Q: What does DFT-r2SCAN give for PbSiCSn (No. 8)?
A: The mean nearest-neighbour (NN) distance of lead for a coordination number of 4 is 2.983 angstrom.